Compound	Space group	Theory	V/N [Å³ per atom]
CuAg9	Cmmm	DFT-r2SCAN	16.8